First-principles data

With vdW-DF-cx, we obtain for MgScPdNi intermetallic (F$\bar{4}$3m) (remark: without LO-TO splitting) a top zone-centre optical mode of 303 1/cm.